gaseous MoCl5, name: molybdenum pentachloride | binary-encounter-Bethe (BEB) theory on G0W0 levels//ωB97X-D3(BJ) (remark: not checked against measurements) | total cross section for ionization by electron impact at 10 eV: 0.0231 Å² | total cross section for ionization by electron impact at 12 eV: 0.440 Å² | total cross section for ionization by electron impact at 15 eV: 3.08 Å² | total cross section for ionization by electron impact at 20 eV: 8.64 Å² | total cross section for ionization by electron impact at 30 eV: 15.7 Å² | total cross section for ionization by electron impact at 50 eV: 21.0 Å²